[HSE06-D3(BJ) on r2SCAN+rVV10 geometries] antiparallel bilayer of Bi2Se3 in AbCaB BaCbA stacking, site order: bottom to top, uppercase = anion (remark: not checked against measurements; sensitive to the layer spacing, which this method didn't relax): energy relative to AbCaB CbAcB stacking = 187.67 meV per unit cell